| Compound | Symmetry | System | Functional | Remark | Result | experiment |
|---|---|---|---|---|---|---|
| NaGaSTe | Cc | - | DD-r2SCANH | - | calculated direct gap Eg,dir 3.571 eV | - |
| HfTaN | Cmmm | - | HISS | - | DOS near EF (about ±0.2 eV) 0.353 states/eV per atom | - |
| CuAsO4 | I-4, #82 | - | GGA-PBEsol | doubtful | ε(0) 10.5 | - |
| rhombohedral LiNbO3 | R3c, #161 | - | MS2 | - | formation energy per atom -2.59 eV atom⁻¹ | formation enthalpy -1338 kJ/mol |
| TaCu | P-6m2, #187 | - | MACE-MPA-0 (machine-learned potential) | - | elastic stiffness c44 23.04 GPa; ν (Hill average) 0.439; longitudinal wave speed cL in a polycrystal 3.444 km/s; S-wave velocity of the polycrystalline material 1.137 km/s; Debye characteristic temperature from elastic data 155.4 K | - |
| Y2ScGaN4 | R3m | - | PET-OMAD-S (machine-learned potential) | - | elastic stiffness c44 78.21 GPa; ν (Hill average) 0.320; longitudinal wave speed cL in a polycrystal 6.841 km/s; S-wave velocity of the polycrystalline material 3.519 km/s; Debye characteristic temperature from elastic data 509.2 K | - |
| Ag4SiGeSe2S4 | Cm, #8 | - | SCAN | doubtful: it includes the strain energy of another functional's geometry | formation energy per atom -0.32 eV atom⁻¹ | - |
| Tl2ThSnS4 | P2/m | - | GGA-PBEsol | - | Debye characteristic temperature from elastic data 201.5 K | - |
| Zr3S4Se2 | P3m1, #156 | - | r2SCAN+rVV10 | - | a-axis length 3.712 angstrom; length of lattice vector c 17.92 angstrom; ρ 4.348 g/cc; ⟨dNN⟩ 2.593 angstrom | - |
| K2CaSn2S4 | C2/m, #12 | - | r²SCAN | without LO-TO splitting | ω_max(Γ) 316 cm^-1 | - |
| Au4AgSn3 | Pmm2, #25 | -2% [001] uniaxial strain | GGA-PBEsol | - | lowest zone-center optical phonon frequency (negative if imaginary) 24.51 cm^-1 | - |
| CaCu2SiS4 | I-42m, #121 | - | PBE0 | - | calculated direct gap Eg,dir 3.935 eV | - |
| Y6InBiC2 | Fm-3m, #225 | - | HSE12 | - | B0 84 GPa | - |
| Ga4PAs2Sb | Amm2, #38 | - | LDA | - | lowest zone-center optical phonon frequency (negative if imaginary) 39.86 cm^-1 | - |
| Sr2CAs2ClBr | Cm, #8 | - | r²SCAN | - | atomic volume 29.7 Å³/atom | - |
| InSiS3 | P-31m | - | r2SCAN+D4 | - | harmonic mean of the directional hole effective masses 1.850 m₀ | - |
| Ga2BAlN3As | Pm, #6 | - | GGA-PBEsol | doubtful: the cell and its end members may not have kept one structure | ΔE_mix vs. Pm Ga3AlN3As and Pm B3AlN3As -96.16 meV per atom | - |
| C2GeSi9 | P3m1 | - | PET-MAD-S 1.6 (machine-learned potential) | - | B0 102 GPa | - |
| YRhCoP2 | I-4m2, #119 | - | HSE | not the ground state; without LO-TO splitting | ω_max(Γ) 408 cm^-1 | - |
| Lu2PdZnO6 | R-3, #148 | - | GGA-PBEsol | - | harmonic mean of the directional hole effective masses 1.589 m₀; Hill-averaged shear modulus GH 46.41 GPa; Hill-averaged Young's modulus 123.9 GPa; elastic stiffness c11 255.1 GPa; elastic stiffness c12 142.7 GPa; elastic stiffness c13 80.90 GPa | - |
| Au2MnGeS4 | I-4 | on the lattice of Ag2MnGeS4 | LDA | - | total magnetic moment per atom 0.00 Bohr magnetons per atom | - |
| Ti3ReNi2 | P4/mmm | -3% uniaxial strain along [100] | HSE | doubtful | elastic strain energy 10.93 meV per atom | - |
| MgGeSbAsO8 | Cm | - | GGA-PBEsol | - | S-wave velocity of the polycrystalline material 2.964 km/s; Debye characteristic temperature from elastic data 429.0 K | - |
| Mo2RhPt | P4/mmm, #123 | - | GGA-PBEsol | - | DOS near EF (about ±0.2 eV) 0.711 states/eV per atom; ⟨vF⟩ 4.730 10⁵ m/s; Hill-averaged shear modulus GH 169.5 GPa; Hill-averaged Young's modulus 428.6 GPa; elastic stiffness c11 435.4 GPa; elastic stiffness c12 272.0 GPa | - |